DFT results

Compound & Case & Method & Remark & IR intensity per cell with the field normal to the surface [km/mol] \\
\hline
otherwise H-covered Si(110) & band of the bend of SiH bonded to three Si (6 modes per cell) at the reacting site after the step AsH3(g) → AsH2* + H* (at two bonded surface atoms (bare Si and bare Si)), 1.3 nm² cell & r2SCAN+rVV10 & not checked against measurements; this method's intensities are noisy on Si and Ge, and weak ones by twofold or more; the product may have lower forms & 3.3 \\
amorphous SiO2 with 4.1 OH per nm² & band of the Si-C stretch of CH3 bonded to Si (mixed with the skeletal bend at Si bonded to C, two N and O; one mode per cell) at the reacting site after the step O-H* + SiMe2(NMe2)2 → O-SiMe(NMe2)2* + CH4, 1.5 nm² cell & r2SCAN+rVV10 & not checked against measurements; one small patch, and a learned potential made the glass; the product may have lower forms & 19 \\